compound & space group & system & method & remark & result \\
\hline
Ta-W compound TaW5 & C2/m & W(Ta)×, cell size N_atoms = 36 & PBEsol & - & density of states within about 0.4 eV of the Fermi energy 0.413 states/eV per atom \\
perovskite LaNiO3 & R-3c & Pb(Ni), 1 out of 8 & PBEsol & - & density of states within about 0.4 eV of the Fermi energy 0.336 states/eV per atom \\
Zr-Cu-Ga compound Zr2Cu2Ga3 & P21/m & Ga(Zr)× (9-fold site), cell size N_atoms = 28 & HSE06 & - & density of states within about 0.4 eV of the Fermi energy 0.298 states/eV per atom \\
BaYMn4P4 & P4/mmm & neutral P vacancy (4-fold site), 40-atom cell & HSE06 & - & density of states within about 0.4 eV of the Fermi energy 0.361 states/eV per atom; spin polarization around the Fermi energy -24.01 %; total magnetization of the cell 57.84 μ_B; largest local spin magnetic moment μ_spin 3.815 μ_B \\
yttrium scandium niobium germanide (YScNb2Ge2) & P4mm & V(Ge)× (next to 4 Nb, 1 Sc and 4 Y), cell size N_atoms = 24 & PBEsol & - & density of states within about 0.4 eV of the Fermi energy 0.918 states/eV per atom \\
CoNi2Si3 & P21/m & - & r²SCAN & - & density of states within about 0.4 eV of the Fermi energy 0.244 states/eV per atom \\
Pd14ZnAl & P4/mmm & Pt substituting for Pd (site 1 of 5), 1 in 28 & r²SCAN-L & - & density of states within about 0.4 eV of the Fermi energy 1.124 states/eV per atom \\
AsBBa2Pd6 & C2/m & - & r²SCAN+SOC & - & density of states within about 0.4 eV of the Fermi energy 0.483 states/eV per atom \\
Ta-Cr compound Ta5Cr & Cmmm & V(Ta)× (site 3 of 3), cell size N_atoms = 24 & optPBE-vdW & - & density of states within about 0.4 eV of the Fermi energy 1.190 states/eV per atom \\
ScZr4Ni5Sn5 & R3m & neutral Sn vacancy (site 3 of 5), 45-atom cell & PBEsol & doubtful: the average over energy may be far from the value at the Fermi level itself, and can even change the other way & density of states within about 0.4 eV of the Fermi energy 0.469 states/eV per atom \\
Ti-Mo-Al compound TiMoAl4 & I-4m2 & - & optB88-vdW & - & density of states within about 0.4 eV of the Fermi energy 0.646 states/eV per atom \\
Sn3Te4 & R-3m & neutral Te interstitial, 28-atom cell & r²SCAN+rVV10 & - & density of states within about 0.4 eV of the Fermi energy 0.419 states/eV per atom \\
trigonal BaSi2 & - & - & HSE06 & - & density of states within about 0.4 eV of the Fermi energy 0.213 states/eV per atom \\
V-W-Mo compound VW5Mo6 & Immm & - & PBEsol & - & density of states within about 0.4 eV of the Fermi energy 0.519 states/eV per atom; GH 136.7 GPa; E_Hill 354.9 GPa; polycrystalline Poisson's ratio ν (Hill average) 0.298; polycrystalline longitudinal elastic wave velocity vl 5.826 km s⁻¹; S-wave velocity of the polycrystalline material 3.125 km s⁻¹ \\
ordered In0.8Ga0.2Te0.6Se0.4 & C2/m & - & r²SCAN & - & density of states within about 0.4 eV of the Fermi energy 0.428 states/eV per atom \\
Sr3NiAl3Ge2 & P31m & neutral Al vacancy, 27-atom cell & AM05 & - & density of states within about 0.4 eV of the Fermi energy 0.503 states/eV per atom \\
hafnium arsenide (Hf2As) & P31m & Pb(As) (site 1 of 2), 1 out of 9 & PBEsol & - & density of states within about 0.4 eV of the Fermi energy 0.626 states/eV per atom \\
Ba2CuO3 & Immm & Mo substituting for Cu, 1 in 5 & HSE06 & - & density of states within about 0.4 eV of the Fermi energy 0.056 states/eV per atom \\
zirconium cobalt boride (Zr2Co6B) & Fm-3m & Fe(Co), 1 out of 24 & r²SCAN+rVV10 & - & density of states within about 0.4 eV of the Fermi energy 0.417 states/eV per atom; spin polarization around the Fermi energy -61.73 %; total magnetization of the cell 12.3 μ_B; largest local spin magnetic moment μ_spin 1.454 μ_B \\
Mo2SSe7TiW & P1 & mid pair & GFN1-xTB (tight binding) & doubtful: it relaxed to a cell whose proportions differ from the given one's by over 8% & density of states within about 0.4 eV of the Fermi energy 0.447 states/eV per atom; defect–defect interaction energy (negative if attractive) -0.013 eV \\
AsGa6N3P2 & Pm & Zn(Ga) (site 4 of 6), 1 out of 12 & r²SCAN & - & density of states within about 0.4 eV of the Fermi energy 0.073 states/eV per atom \\
zirconium manganese germanide (Zr2Mn3Ge4) & Fmmm & - & LDA & - & density of states within about 0.4 eV of the Fermi energy 0.574 states/eV per atom; spin polarization around the Fermi energy 13.91 %; largest local spin magnetic moment μ_spin 1.887 μ_B \\
RuBiPb & Fdd2 & - & r²SCAN & - & density of states within about 0.4 eV of the Fermi energy 0.664 states/eV per atom; GH 36.70 GPa; E_Hill 95.49 GPa; polycrystalline Poisson's ratio ν (Hill average) 0.301; polycrystalline longitudinal elastic wave velocity vl 3.315 km s⁻¹; S-wave velocity of the polycrystalline material 1.768 km s⁻¹ \\
yttrium silicide (Y5Si3) & I4/mcm & - & rMS-RPBEl & - & density of states within about 0.4 eV of the Fermi energy 1.044 states/eV per atom \\